When SrCaCoMoO$_{6}$ in No. 82 is calculated with MS-PBEl (remark: doubtful: it includes the strain energy of another functional's geometry), the energy of formation is -2.18 eV per atom. We ran PBEsol on Rb$_{2}$K$_{2}$CdP$_{2}$ in No. 166 (remark: without LO-TO splitting) and found that its top optical phonon is 341 cm⁻¹. When the Se$_\text{Br}$ defect in KHBr$_{2}$ in No. 140 (site fraction 1/16) is calculated with HSE06 (remark: doubtful: two programs disagree under PBEsol), the largest spin moment on one atom is 0.142 μB. When Rh substituting for Ir in ErIr2Si2 in I4/mmm (25% Rh) is calculated with HSE06, the density of states within about 0.4 eV of the Fermi level is 0.253 states/eV per atom, the spin polarisation near the Fermi level is 1.51 %, the net spin moment of the cell is 6.007 μB and the largest spin moment on one atom is 3.010 μB. We ran HSE06 on the neutral V$_\text{Ga}$ defect (site 1 of 6) in Ga$_{6}$P$_{3}$As$_{2}$Sb in No. 8 (36-atom host supercell) and found that its calculated widest gap near the Fermi level is 1.122 eV and its calculated gap between filled and empty levels is 0.000 eV. When the neutral V$_\text{Bi}$ defect (site 2 of 2) in Ca$_{3}$BiO$_{6}$ in No. 148 (40-atom host supercell) is calculated with r²SCAN, the mean outward shift of the defect site's first shell of neighbours is -0.552 Å and the largest shift of a host atom is 1.823 Å. When a free-standing 2D crystal of Ca$_{2}$MnI$_{6}$ is calculated with r2SCAN+rVV10, the largest spin moment on one atom is 4.656 μB. We ran B1WC on Ba$_{3}$HfSn$_{2}$O$_{9}$ in No. 164 and found that its calculated widest gap near the Fermi level is 4.064 eV and its calculated gap between filled and empty levels is 4.064 eV. We ran MACE-MPA-0 (machine-learned potential) on Sc$_{2}$TeS in No. 194 and found that its shear modulus (Hill average) is 50.83 GPa, its Young's modulus (Hill average) is 124.7 GPa, its elastic constant C11 is 131.0 GPa, its elastic constant C12 is 42.72 GPa, its elastic constant C13 is 50.07 GPa and its elastic constant C33 is 136.9 GPa. We ran TM on ScPSe in No. 129 and found that its energy of formation is -1.34 eV per atom. When a (1 0 0)-oriented antiperovskite Sr$_{3}$GeO surface in No. 62 (film 3.5 angstroms in thickness) is calculated with HSE06, the electron affinity is 2.33 eV. When V$_{5}$RhPt$_{4}$ in No. 123 is calculated with HSE06, the density of states within about 0.2 eV of the Fermi level is 0.540 states/eV per atom. When a (1 0 0)-oriented CdHgOSe surface in No. 29 (film 10.0 angstroms in thickness) is calculated with HSE06 (remark: doubtful: it includes the strain energy of another functional's geometry), the surface energy is 0.29 J/m². When the neutral V$_\text{O}$ defect (next to 1 Mn and 1 Nb) in barium manganese niobate in No. 164 (30-atom host supercell) is calculated with PBEsol, the net spin moment of the cell is 8 μB and the largest spin moment on one atom is 4.045 μB. When Mg$_{6}$IrZn in No. 139 is calculated with r²SCAN, the lattice constant a is 4.550 Å and the lattice constant c is 14.46 Å. When Hf substituting for Nb (site 1 of 2) in Nb3CN2 in R32 (1 in 24) is calculated with r²SCAN, the lattice constant a is 5.233 Å, the lattice constant c is 16.48 Å, the mean distance from the doped site to its 6 nearest neighbours is 2.246 Å and the change in volume per atom is 0.405 %. We ran HSE06 on a (1 1 0)-oriented zinc polonide surface in No. 216 (film 20.0 angstroms in thickness) and found that its mean distance to the nearest neighbour is 2.726 Å, its distance between the film's outermost nuclei is 18.39 Å and its shortest distance between two atoms is 2.690 Å. When a (1 1 0)-oriented TiTaNbIr surface in No. 216 (film 11.2 angstroms in thickness) is calculated with LDA, the calculated band gap is 0.00 eV. When the Al$_\text{Ge}$ defect (site 7 of 7) in Pt$_{5}$Ni$_{3}$Ge$_{7}$Si in No. 6 (site fraction 1/21) is calculated with HSE06, the density of states within about 0.4 eV of the Fermi level is 0.215 states/eV per atom. We ran r2SCAN+SOC on the neutral Al$_\text{Pd}$ defect in BaSrPdAl in No. 160 (28-atom host supercell) and found that its density of states within about 0.4 eV of the Fermi level is 0.853 states/eV per atom. We ran r2SCAN+D3(BJ) on Sc$_{2}$SbAsS$_{6}$ in No. 6 and found that its mean distance from Sb to its 3 nearest neighbours is 2.531 Å and its mean distance from As to its 3 nearest neighbours is 2.374 Å. We ran vdW-DF2 on the Bi$_\text{Sn}$ defect in Si$_{2}$GeSn in No. 44 (site fraction 1/8) and found that its density of states within about 0.4 eV of the Fermi level is 0.174 states/eV per atom. When CoCu3Au4In4 in P2/m is calculated with PET-OMat-S (machine-learned potential), the bulk modulus is 86 GPa. We ran PBEsol on BaSrAl4O8 in P1 (remark: doubtful: the cell and its end members may not have kept one structure) and found that its energy of mixing from SrAl2O4 and BaAl2O4 in the C2 structure is 3.682 meV/atom. When a (1 0 0)-oriented MoPd$_{7}$ surface in No. 139 (film 7.8 angstroms in thickness) is calculated with r²SCAN, the mean distance to the nearest neighbour is 2.636 Å, the distance between the film's outermost nuclei is 6.151 Å and the shortest distance between two atoms is 2.544 Å. We ran PET-OMat-S (machine-learned potential) on MgHfZrZn in No. 99 and found that its bulk modulus is 69 GPa. When a (1 1 0)-oriented MnIrCoAl surface in No. 216 (film 6.2 angstroms in thickness) is calculated with PBEsol, the work function is 4.82 eV. When K$_{2}$PbHgCl$_{6}$ in No. 146 is calculated with PBEsol, the calculated widest gap near the Fermi level is 1.729 eV and the calculated gap between filled and empty levels is 1.729 eV. When orthorhombic cadmium stannate is calculated with HSE06, the calculated widest gap near the Fermi level is 2.085 eV and the calculated gap between filled and empty levels is 2.085 eV. We ran MACE-MPA-0 (machine-learned potential) on Zr$_{4}$Mo$_{4}$SiGe$_{3}$ in No. 6 and found that its energy of formation is -0.64 eV per atom. We ran r²SCAN on a neutral N vacancy (next to 3 Si and 1 Sn) in SnGe2Si3N8 in R3m (28-atom cell, from the pure elements) and found that its defect formation energy is 3.38 eV. We ran HISS on the neutral V$_\text{Se}$ defect (next to 1 Ga and 3 Rh) in a sheet of RhGaSe$_{3}$ (20-atom host supercell) (remark: doubtful) and found that its ionization potential is 5.66 eV.